## O-vacancy defect near the interface of an amorphous HfO2 film on amorphous SiO2 (model #2), 1.2 Å into the amorphous SiO2 from interface 1, total charge 0, reaction: Si-Si + a free H atom → Si• + H-Si, or a bridge of H
r2SCAN+rVV10 results
remark: one path at one site in one model; not checked against measurements
energy of the initial state relative to the neutral site alone and a free H atom: -0.16 eV
energy of the transition state relative to the neutral site alone and a free H atom: -0.11 eV
energy of the final state relative to the neutral site alone and a free H atom: -0.82 eV